First-principles data

rhenium [P6<sub>3</sub>/mmc], free-standing 0.77 nm diameter [10-10] nanowire, 15-atom repeat unit, axial transport at 300 K; PBEsol + non-self-consistent spin-orbit coupling on rescaled r2SCAN geometries (remark: not checked against measurements); ballistic conductance 2.87 G₀; area-specific ballistic conductance G<sub>bal</sub>/A 0.485 ×10¹⁵ S/m²; Sharvin conductance per unit area relative to the bulk value 0.498; relative conductivity σ/σ<sub>bulk</sub> (constant-τ approximation, same τ for both) 0.189
diplatinum silicide [I4/mmm], free-standing 0.92 nm diameter [110] nanowire, periodic Pt<sub>16</sub>Si<sub>8</sub> cell of 24 atoms, current parallel to the wire, at 300 K; r2SCAN (remark: not checked against measurements); ballistic conductance G<sub>b</sub> with E<sub>F</sub> shifted by -0.2 eV 3.83 G₀; ballistic conductance G<sub>b</sub> with E<sub>F</sub> shifted by -0.1 eV 2.31 G₀; ballistic conductance G<sub>b</sub> with E<sub>F</sub> shifted by +0.1 eV 3.31 G₀; ballistic conductance G<sub>b</sub> with E<sub>F</sub> shifted by +0.2 eV 4.04 G₀